r2SCAN+rVV10 run on methylated a-SiO₂ (SiOCH model) with 2.8 Si-CH₃ and 1.4 OH per nm², reaction O-H* + Ru(acac)2(CO)2 → O-Ru(acac)(CO)2* + Hacac (Ru(acac)2(CO)2 = bis(acetylacetonato)dicarbonylruthenium) at a full inhibitor layer of bis(dimethylamino)dimethylsilane (bound by SiMe2(NMe2)2 + H* → SiC4H12N* + C2H7N; 0.7 per nm²), A = 1.45 nm² per cell (remark: not checked against measurements; from a constrained structure, not a true saddle; one patch of a glass that a learned potential made; the slab may have a lower form) finished: ETS relative to the separated reactants = 0.58 eV, reaction barrier from the adsorbed state = 1.40 eV, shift of the transition-state energy by the inhibitor, inhibited less uninhibited surface, each at its best site = 0.28 eV
HSE06-D3(BJ)//r2SCAN+rVV10 run on a-Al₂O₃ with an OH site density of 7.2 sites/nm², reaction [C4H4N]* + MoCl5 → Cl* + [C4H4N]MoCl4 at a full inhibitor layer of pyrrole (bound by pyrrole + OH* → C4H4N* + H2O; 2.7 per nm²), less one molecule per cell,, A = 1.11 nm² per cell (remark: not checked against measurements; from a constrained structure, not a true saddle; one patch of a glass that a learned potential made; the slab has a lower form) finished: ETS relative to the separated reactants = -1.08 eV
r2SCAN+rVV10 run on a-Si₃N₄ with 4.3 NH₂/nm² and 4.3 NH/nm², reaction N-[C6H12BO2]* + MoCl5 → N-MoCl4* + [C6H12BO2]Cl at a full inhibitor layer of pinacolborane (bound by HBpin + H* → BC6H12O2* + H2; 1.7 per nm²), A = 1.16 nm² per cell (remark: not checked against measurements; its edge-sharing tetrahedra may be unusually reactive; one patch of a glass that a learned potential made; the slab has a lower form) finished: ETS relative to the separated reactants = 1.24 eV, reaction barrier from the adsorbed state = 2.17 eV, ΔE_rxn (separated reactants → adsorbed products) = -0.32 eV, E(separated products) − E(separated reactants) = -0.02 eV
rev-vdW-DF2//r2SCAN+rVV10 run on W(110) (clean surface), reaction [C2H3O2]* + Mo(PhEt)2 → [C2H3O2]Mo(PhEt)* + PhEt (Mo(PhEt)2 = bis(ethylbenzene)molybdenum) at a full inhibitor layer of acetic acid (bound by AcOH → C2H3O2* + ½ H2; 7.4 per nm²), less one molecule per cell,, A = 1.48 nm² per cell (remark: not checked against measurements; from a constrained structure, not a true saddle; the top may be a constrained point on the way into the layer; the true top may be higher) finished: ETS relative to the separated reactants = 3.01 eV, reaction barrier from the adsorbed state = 3.53 eV
rev-vdW-DF2//r2SCAN+rVV10 run on amorphous HfO2 with 6.7 OH per nm², reaction HfI4 → HfI4* (between the inhibitors) at a full inhibitor layer of (dimethylamino)trimethylsilane (bound by SiMe3(NMe2) + H* → SiC3H9* + C2H7N; 2.5 per nm²), less one molecule per cell,, 1.19 nm² cell (remark: not checked against measurements; a higher saddle may lie on the way; a lower path may exist; one patch of a glass that a learned potential made; the top may be a constrained point on the way into the layer) finished: ETS relative to the separated reactants = -0.37 eV, reaction barrier from the adsorbed state = 0.58 eV
rev-vdW-DF2//r2SCAN+rVV10 run on Ru(0001) (clean surface), reaction Ru(EtCp)2 → C14H17Ru* + H* (by C-H scission; Ru(EtCp)2 = bis(ethylcyclopentadienyl)ruthenium) at a full inhibitor layer of benzaldehyde (bound by benzaldehyde → C7H5O* + ½ H2; 2.5 per nm²), A = 1.57 nm² per cell (remark: not checked against measurements; the inhibitors move aside, over an unknown barrier) finished: ETS relative to the separated reactants = 1.30 eV, reaction barrier from the adsorbed state = 2.20 eV, shift of the transition-state energy by the inhibitor, inhibited less uninhibited surface, each at its best site = 3.14 eV, ΔE_rxn (separated reactants → adsorbed products) = 1.05 eV
rev-vdW-DF2//r2SCAN+rVV10 run on TiN(111), with a full layer of O in the places of the next N, and H on one O in three, reaction O-H* + MoCl5 → O-MoCl4* + HCl at a full inhibitor layer of trimethoxy(propyl)silane (bound by Si(nPr)(OMe)3 + H* → SiC5H13O2* + CH4O; 1.8 per nm²), 1.62 nm² cell (remark: not checked against measurements; from a constrained structure, not a true saddle) finished: ETS relative to the separated reactants = -0.49 eV, shift of the transition-state energy by the inhibitor, inhibited less uninhibited surface, each at its best site = 0.27 eV